Computed values

Q: What does DFT-r2SCAN give for Li₂TaNbO₄ (lithium tantalum niobium oxide) in P6̄m2 (temp. 600 K)?
A: The lattice thermal conductivity (kL) is 8.5 W m-1 K-1, the lattice thermal conductivity κl in the absence of isotopic disorder is 8.5 W m-1 K-1, the κph with boundary scattering for 100 nm grains is 7.4 W m-1 K-1, the lattice thermal diffusivity (D_lat) is 2.1 mm²/s, the volumetric heat capacity at constant volume is 4.04 MJ/(m³ K) and the heat-capacity-weighted anharmonic phonon linewidth as a percentage of frequency is 4.9.

Task: estimate the DFT-HSE06 result for the O 1s core level of YScO3 in Pnma.
Answer: binding energy relative to the valence band maximum 526.14 eV

Q: What does r2SCAN with spin–orbit coupling give for electron transport in K2NiF4-type F₄MgRb₂?
A: The thermoelectric power (TEP) at 900 K with doping of 1e+18 per cubic centimetre is -551 uV/K, the thermoelectric power (TEP) at 900 K with doping of 1e+19 per cubic centimetre is -354 uV/K and the thermoelectric power (TEP) at 900 K with doping of 1e+20 per cubic centimetre is -170 uV/K.

Q: What does DFT-r2SCAN give for ThCu₂P₂ (thorium copper phosphide) in P3̄m1 (temp. 600 K)?
A: The third- to second-order force ratio F3/F2 in percent at classical thermal displacements is 26, the percentage of the inverse lifetime of heat-carrying phonons due to four-phonon collisions is 44 and the coherence contribution to lattice thermal conductivity in percent is 4.

Q: What does DFT-r2SCAN give for the Ti-Pd-Pt-Au compound TiPdPtAu in I4̄m2?
A: The atomic volume is 15 A^3/atom.

Task: estimate the HSE06 with spin–orbit coupling result for electron transport in BaCaS₄Si in P2₁/m.
Answer: thermoelectric power (TEP) at 600 K with doping of 1e+18 per cubic centimetre -557 uV/K, thermoelectric power (TEP) at 600 K with doping of 1e+19 per cubic centimetre -360 uV/K, thermoelectric power (TEP) at 600 K with doping of 1e+20 per cubic centimetre -175 uV/K and thermoelectric power (TEP) at 600 K with doping of 1e+21 per cubic centimetre -53 uV/K

Task: estimate the DFT-HSE06 result for Ca3Sb2 in Pnma.
Answer: electronic contribution to the dielectric constant 8.64, optical refractive index 2.94, Δn 0.080, sub-gap reflectivity R 0.242 and clamped-ion polarisability 27.3 Å³ per formula unit

Task: estimate the r2SCAN+U and HSE06 result for BiNi₂InO₆ (bismuth nickel indium oxide) in R3.
Answer: elastic stiffness constant C11 283 GPa, elastic stiffness constant C12 136 GPa, elastic stiffness constant C13 113 GPa, elastic stiffness constant C33 219 GPa, elastic stiffness constant C44 79.6 GPa and elastic stiffness constant C14 -1.0 GPa

Task: estimate the HSE06 with spin–orbit coupling result for free holes in AuN₂Te in P1̄.
Answer: thermoelectric power (TEP) at 900 K with doping of 1e+18 per cubic centimetre 533 uV/K, thermoelectric power (TEP) at 900 K with doping of 1e+19 per cubic centimetre 433 uV/K, thermoelectric power (TEP) at 900 K with doping of 1e+20 per cubic centimetre 237 uV/K and thermoelectric power (TEP) at 900 K with doping of 1e+21 per cubic centimetre 64 uV/K

Task: estimate the r2SCAN and r2SCAN+rVV10 result for AgCuAl₂Te₄ (silver copper aluminum telluride) in I4̄.
Answer: highest polar LO phonon frequency 331 cm-1

Task: estimate the DFT-r2SCAN result for Y₂ZnO₄ (yttrium zinc oxide) in C2/m (temp. 300 K).
Answer: wavenumber below which vibrational modes carry 50% of the heat current 97 cm-1 and wavenumber below which vibrational modes carry 90% of the heat current 335 cm-1

Task: estimate the DFT-r2SCAN result for Na₂MoO₄ (sodium molybdenum oxide) in Fd3̄m.
Answer: frequency ω of the strongest infrared-active mode 835 cm-1, highest infrared intensity among the vibrational modes 2058 km/mol, total infrared absorption intensity 2843 km/mol and highest polar LO phonon frequency 916 cm-1